Calculated properties

Task: estimate the r2SCAN+U result for CoCu2YRa2O7 in Pmmm, #47.
Answer: E_hull 41 meV atom⁻¹, calculated density 7.64 g/cm^3 and SOC-corrected formation energy -2.100 eV per atom